Computed values

Task: estimate the SevenNet-0 (machine-learned potential) result for orthorhombic Ag-Cu-Ni-Sn compound Ag$_{3}$CuNi$_{2}$Sn$_{2}$ (No. 38).
Answer: shear modulus (Hill average) 16.68 GPa, Young's modulus (Hill average) 47.07 GPa, Poisson's ratio (Hill average) 0.410, longitudinal speed of sound in a polycrystal 3.425 km/s, transverse speed of sound in a polycrystal 1.335 km/s and elastic Debye temperature 177.2 K

Task: estimate the PET-OMAD-S (machine-learned potential) result for rhombohedral Ga$_{4}$AlAsP$_{4}$ (No. 160).
Answer: shear modulus (Hill average) 43.15 GPa, Young's modulus (Hill average) 108.9 GPa, elastic constant C11 142.5 GPa, elastic constant C12 48.15 GPa, elastic constant C13 38.05 GPa and elastic constant C33 151.6 GPa

Task: estimate the SevenNet-l3i5 (machine-learned potential) result for Cs2SeSO5 (#1).
Answer: shear modulus (Hill average) 4.62 GPa, Young's modulus (Hill average) 12.47 GPa, highest zone-centre vibration of the computed cell 1035 cm⁻¹, Poisson's ratio (Hill average) 0.351, longitudinal speed of sound in a polycrystal 2.450 km/s and transverse speed of sound in a polycrystal 1.174 km/s

Task: estimate the PET-OMat-S+D3(BJ) (machine-learned potential) result for monoclinic scandium bismuth oxide (ScBiO$_{4}$) (No. 13).
Answer: shear modulus (Hill average) 63.61 GPa, Young's modulus (Hill average) 165.7 GPa, Poisson's ratio (Hill average) 0.302, longitudinal speed of sound in a polycrystal 5.735 km/s, transverse speed of sound in a polycrystal 3.053 km/s and elastic Debye temperature 433.1 K

Q: What does MACE-MPA-0 (machine-learned potential) give for monoclinic Ta-Cu-Ag-Al compound Ta$_{4}$CuAgAl$_{6}$ (No. 12)?
A: The shear modulus (Hill average) is 70.29 GPa, the Young's modulus (Hill average) is 185.1 GPa, the Poisson's ratio (Hill average) is 0.317, the longitudinal speed of sound in a polycrystal is 5.326 km/s, the transverse speed of sound in a polycrystal is 2.757 km/s and the elastic Debye temperature is 366.0 K.

Q: What does PET-OMAD-S (machine-learned potential) give for MgSiO3 (R32)?
A: The shear modulus (Hill average) is 123.6 GPa, the Young's modulus (Hill average) is 309.8 GPa, the elastic constant C11 is 362.9 GPa, the elastic constant C12 is 149.4 GPa, the elastic constant C13 is 104.1 GPa and the elastic constant C33 is 440.2 GPa.
Experiment gives MgSiO3 (perovskite, Pnma) a shear modulus of 184.2 GPa (298 K, Voigt-Reuss-Hill average). Experiment gives MgSiO3 (phase not stated) a Young's modulus of 90 GPa (ceramic).

Task: estimate the PET-OMAD-S (machine-learned potential) result for tetragonal W-Rh-Al compound WRh$_{2}$Al (No. 123).
Answer: shear modulus (Hill average) 129.0 GPa, Young's modulus (Hill average) 327.9 GPa, elastic constant C11 434.0 GPa, elastic constant C12 118.3 GPa, elastic constant C13 175.4 GPa and elastic constant C33 338.6 GPa

Q: What does PET-OMat-S (machine-learned potential) give for tetragonal V-W compound V$_{4}$W (No. 87)?
A: The shear modulus (Hill average) is 29.40 GPa, the Young's modulus (Hill average) is 83.82 GPa, the elastic constant C11 is 237.3 GPa, the elastic constant C12 is 176.5 GPa, the elastic constant C13 is 148.9 GPa and the elastic constant C33 is 269.2 GPa.